Simulation summary

Within r2SCAN+rVV10//rev-vdW-DF2, the reaction Ni(tmeda)Cl2(g) + 2/3 NH3(g) → Ni(s) + tmeda(g) + 1/3 N2(g) + 2 HCl(g) (tmeda: tetramethylethylenediamine) (remark: this method missed its lab check, putting depositions too far uphill) is found to have an electronic reaction energy of 2.07 eV, a reaction free energy with each gas at 1 bar (200 °C) of 0.51 eV, a reaction free energy with each gas at 1 bar (300 °C) of 0.25 eV and a reaction free energy with each gas at 1 bar (400 °C) of -0.01 eV.
Within rev-vdW-DF2, the reaction WCl6(g) + B2H6(g) → W(s) + 2 BCl3(g) + 3 H2(g) (remark: this method missed its lab check, putting depositions too far uphill) is found to have an electronic reaction energy of -1.51 eV, a reaction free energy with each gas at 1 bar (200 °C) of -3.72 eV, a reaction free energy with each gas at 1 bar (300 °C) of -4.10 eV and a reaction free energy with each gas at 1 bar (400 °C) of -4.48 eV.
Within r2SCAN+rVV10//rev-vdW-DF2, the reaction Ru(dmpd)2(g) + H2(g) → Ru(s) + 2 Hdmpd(g) (Hdmpd: 2,4-dimethyl-1,3-pentadiene, dmpd: 2,4-dimethylpentadienyl) (remark: this method missed its lab check, putting depositions too far uphill) is found to have an electronic reaction energy of -1.20 eV, a reaction free energy with each gas at 1 bar (200 °C) of -1.61 eV, a reaction free energy with each gas at 1 bar (300 °C) of -1.74 eV and a reaction free energy with each gas at 1 bar (400 °C) of -1.85 eV.
Within optB88-vdW//rev-vdW-DF2, the reaction 13/2 [Al(N(CH3)2)3]2(g) + 12 Ti(CH3)Cl3(g) → Ti3Al(s) + 12 Al(N(CH3)2)2(CH3)(g) + 9 TiCl4(g) + 15 CH3NCH2(g) + 15/2 H2(g) (remark: this method missed its lab check, putting depositions too far uphill) is found to have an electronic reaction energy of 33.59 eV, a reaction free energy with each gas at 1 bar (200 °C) of 11.00 eV, a reaction free energy with each gas at 1 bar (300 °C) of 6.90 eV and a reaction free energy with each gas at 1 bar (400 °C) of 2.82 eV.
Within optB88-vdW//rev-vdW-DF2, the reaction Rh(acac)(CO)2(g) + 2 O3(g) → Rh(s) + 3 CO2(g) + 4 CO(g) + 7/2 H2(g) (acac: acetylacetonate) (remark: this method missed its lab check, putting depositions too far uphill) is found to have an electronic reaction energy of -10.25 eV, a reaction free energy with each gas at 1 bar (200 °C) of -15.89 eV, a reaction free energy with each gas at 1 bar (300 °C) of -16.89 eV and a reaction free energy with each gas at 1 bar (400 °C) of -17.89 eV.
Within r2SCAN+rVV10//rev-vdW-DF2, the reaction MoO2(acac)2(g) + 2 Si2H6(g) → Mo(s) + 2 CH3C(O)CHCCH2(g) + 4 SiO(g) + 7 H2(g) (acac: acetylacetonate) (remark: this method missed its lab check, putting depositions too far uphill) is found to have an electronic reaction energy of 11.22 eV, a reaction free energy with each gas at 1 bar (200 °C) of 3.78 eV, a reaction free energy with each gas at 1 bar (300 °C) of 2.40 eV and a reaction free energy with each gas at 1 bar (400 °C) of 1.03 eV.
the reaction Ti(CH3CH(CH3)O)4(g) + 2 SiHCl3(g) → TiSi2(s) + 4 CH3C(CH3)O(g) + 6 HCl(g) was studied in RPBE//rev-vdW-DF2 (remark: this method missed its lab check, putting depositions too far uphill), where its electronic reaction energy equals 8.67 eV, its reaction free energy with each gas at 1 bar (200 °C) equals 2.89 eV, its reaction free energy with each gas at 1 bar (300 °C) equals 1.84 eV and its reaction free energy with each gas at 1 bar (400 °C) equals 0.79 eV.
Within rev-vdW-DF2, the reaction Mo(PF3)6(g) + 2 SiH3N(CH3)2(g) → MoSi2(s) + 6 PF3(g) + 2 CH3NCH2(g) + 4 H2(g) (remark: this method missed its lab check, putting depositions too far uphill) is found to have an electronic reaction energy of 4.21 eV, a reaction free energy with each gas at 1 bar (200 °C) of -2.93 eV, a reaction free energy with each gas at 1 bar (300 °C) of -4.23 eV and a reaction free energy with each gas at 1 bar (400 °C) of -5.52 eV.
Within r2SCAN+rVV10//rev-vdW-DF2, the reaction Zr(N(CH3)2)4(g) + 2 SiH4(g) → ZrSi2(s) + 4 CH3NCH2(g) + 6 H2(g) (remark: this method missed its lab check, putting depositions too far uphill) is found to have an electronic reaction energy of 4.78 eV, a reaction free energy with each gas at 1 bar (200 °C) of -0.21 eV, a reaction free energy with each gas at 1 bar (300 °C) of -1.09 eV and a reaction free energy with each gas at 1 bar (400 °C) of -1.98 eV.
Within RPBE//rev-vdW-DF2, the reaction 3/2 Ti(N(CH3)2)2Cl2(g) + 5 Al(C2H5)3(g) → TiAl(s) + 3 Al(N(CH3)2)(C2H5)2(g) + Al(C2H5)2Cl(g) + 1/2 TiCl4(g) + 7/2 C2H4(g) + 7/2 C2H6(g) (remark: this method missed its lab check, putting depositions too far uphill) is found to have an electronic reaction energy of 0.01 eV, a reaction free energy with each gas at 1 bar (200 °C) of -2.87 eV, a reaction free energy with each gas at 1 bar (300 °C) of -3.44 eV and a reaction free energy with each gas at 1 bar (400 °C) of -3.99 eV.
the reaction Co(Me-amd)2(g) + 7 CH3CH(CH3)OH(g) → Co(s) + 7 CH3C(CH3)O(g) + 2 N2(g) + 8 CH4(g) (Me-amd: N,N'-dimethylacetamidinate) was studied in RPBE//rev-vdW-DF2 (remark: this method missed its lab check, putting depositions too far uphill), where its electronic reaction energy equals -4.90 eV, its reaction free energy with each gas at 1 bar (200 °C) equals -12.38 eV, its reaction free energy with each gas at 1 bar (300 °C) equals -13.72 eV and its reaction free energy with each gas at 1 bar (400 °C) equals -15.04 eV.
the reaction Ir(acac)3(g) + 3/4 CH3OH(g) → Ir(s) + 3 Hacac(g) + 3/4 CO(g) (Hacac: acetylacetone (enol), acac: acetylacetonate) was studied in optB88-vdW//rev-vdW-DF2 (remark: this method missed its lab check, putting depositions too far uphill), where its electronic reaction energy equals 0.11 eV, its reaction free energy with each gas at 1 bar (200 °C) equals -1.86 eV, its reaction free energy with each gas at 1 bar (300 °C) equals -2.22 eV and its reaction free energy with each gas at 1 bar (400 °C) equals -2.58 eV.
3 MoI4 + 13 SiCl4 + 8 H2 → Mo3Si + 12 SiCl3I + 16 HCl (Mo3Si solid, all other species gaseous) was studied in rev-vdW-DF2 (remark: this method missed its lab check, putting depositions too far uphill), where its electronic reaction energy equals 6.42 eV, its reaction free energy with each gas at 1 bar (200 °C) equals 2.99 eV, its reaction free energy with each gas at 1 bar (300 °C) equals 2.27 eV and its reaction free energy with each gas at 1 bar (400 °C) equals 1.56 eV.
the reaction RuCp2(g) + 3 Al(C2H5)3(g) → RuAl(s) + 2 AlCp(g) + 6 C2H4(g) + 3 C2H6(g) + 3/2 H2(g) was studied in optB88-vdW//rev-vdW-DF2 (remark: this method missed its lab check, putting depositions too far uphill), where its electronic reaction energy equals 3.36 eV, its reaction free energy with each gas at 1 bar (200 °C) equals -2.57 eV, its reaction free energy with each gas at 1 bar (300 °C) equals -3.67 eV and its reaction free energy with each gas at 1 bar (400 °C) equals -4.75 eV.
Within optB88-vdW//rev-vdW-DF2, the reaction WOCl4(g) + 3 SiH3N(CH3)2(g) → WSi2(s) + SiCl4(g) + 2 CH3NCH2(g) + HCN(g) + CO(g) + 8 H2(g) (remark: this method missed its lab check, putting depositions too far uphill) is found to have an electronic reaction energy of 4.62 eV, a reaction free energy with each gas at 1 bar (200 °C) of -1.76 eV, a reaction free energy with each gas at 1 bar (300 °C) of -2.85 eV and a reaction free energy with each gas at 1 bar (400 °C) of -3.95 eV.
Within rev-vdW-DF2, the reaction MoF5(g) + H2(g) + NH3(g) → MoN(s) + 5 HF(g) (remark: this method missed its lab check, putting depositions too far uphill) is found to have an electronic reaction energy of 0.32 eV, a reaction free energy with each gas at 1 bar (200 °C) of -0.73 eV, a reaction free energy with each gas at 1 bar (300 °C) of -0.96 eV and a reaction free energy with each gas at 1 bar (400 °C) of -1.18 eV.
Within optB88-vdW//rev-vdW-DF2, the reaction Ni(acac)2(g) + 2 SiH4(g) → NiSi2(s) + 2 CH2CCHCCH(g) + 3 H2(g) + 4 H2O(g) (acac: acetylacetonate) (remark: this method missed its lab check, putting depositions too far uphill) is found to have an electronic reaction energy of 6.57 eV, a reaction free energy with each gas at 1 bar (200 °C) of 1.75 eV, a reaction free energy with each gas at 1 bar (300 °C) of 0.83 eV and a reaction free energy with each gas at 1 bar (400 °C) of -0.11 eV.
the reaction Co(EtCp)2(g) + 2 SiH3N(CH3)2(g) → CoSi2(s) + 2 cyclo[C(CCH2)CHCHCHCH](g) + 2 CH3NCH2(g) + 7 H2(g) was studied in optB88-vdW//rev-vdW-DF2 (remark: this method missed its lab check, putting depositions too far uphill), where its electronic reaction energy equals 7.16 eV, its reaction free energy with each gas at 1 bar (200 °C) equals 0.95 eV, its reaction free energy with each gas at 1 bar (300 °C) equals -0.09 eV and its reaction free energy with each gas at 1 bar (400 °C) equals -1.15 eV.
the reaction HfF4(g) → HfF4(s) was studied in RPBE//rev-vdW-DF2 (remark: this method missed its lab check, putting depositions too far uphill), where its electronic reaction energy equals -0.54 eV, its reaction free energy with each gas at 1 bar (200 °C) equals 0.53 eV, its reaction free energy with each gas at 1 bar (300 °C) equals 0.74 eV and its reaction free energy with each gas at 1 bar (400 °C) equals 0.95 eV.
Within rev-vdW-DF2, the reaction Sc(Me-amd)Cp2(g) + 1/3 Si3H8(g) → ScSi(s) + 2 CpH(g) + C2H4(g) + 2 HCN(g) + 11/6 H2(g) (Me-amd: N,N'-dimethylacetamidinate) (remark: this method missed its lab check, putting depositions too far uphill) is found to have an electronic reaction energy of 6.34 eV, a reaction free energy with each gas at 1 bar (200 °C) of 2.14 eV, a reaction free energy with each gas at 1 bar (300 °C) of 1.37 eV and a reaction free energy with each gas at 1 bar (400 °C) of 0.61 eV.
Within r2SCAN+rVV10//rev-vdW-DF2, the reaction Ti(N(CH3)2)4(g) + SiH3CH3(g) → TiSi(s) + 4 CH3NCH2(g) + 3 H2(g) + CH4(g) (remark: this method missed its lab check, putting depositions too far uphill) is found to have an electronic reaction energy of 5.19 eV, a reaction free energy with each gas at 1 bar (200 °C) of 0.74 eV, a reaction free energy with each gas at 1 bar (300 °C) of -0.05 eV and a reaction free energy with each gas at 1 bar (400 °C) of -0.85 eV.
Within RPBE//rev-vdW-DF2, the reaction Hf(N(CH3)2)4(g) + SiH3CH3(g) → HfSi(s) + 4 CH3NCH2(g) + 3 H2(g) + CH4(g) (remark: this method missed its lab check, putting depositions too far uphill) is found to have an electronic reaction energy of 3.86 eV, a reaction free energy with each gas at 1 bar (200 °C) of -0.55 eV, a reaction free energy with each gas at 1 bar (300 °C) of -1.34 eV and a reaction free energy with each gas at 1 bar (400 °C) of -2.12 eV.
the reaction Cu(P(CH3)3)Cp(g) + 1/2 N2H4(g) → Cu(s) + CpH(g) + P(CH3)3(g) + 1/2 NHNH(g) was studied in rev-vdW-DF2 (remark: this method missed its lab check, putting depositions too far uphill), where its electronic reaction energy equals 0.32 eV, its reaction free energy with each gas at 1 bar (200 °C) equals -0.43 eV, its reaction free energy with each gas at 1 bar (300 °C) equals -0.56 eV and its reaction free energy with each gas at 1 bar (400 °C) equals -0.69 eV.
Within r2SCAN+rVV10//rev-vdW-DF2, the reaction TiCl4(g) + 7/4 N2H4(g) → TiN(s) + 3/4 N2(g) + 4 HCl(g) + NH3(g) (remark: this method missed its lab check, putting depositions too far uphill) is found to have an electronic reaction energy of -0.12 eV, a reaction free energy with each gas at 1 bar (200 °C) of -2.44 eV, a reaction free energy with each gas at 1 bar (300 °C) of -2.82 eV and a reaction free energy with each gas at 1 bar (400 °C) of -3.20 eV.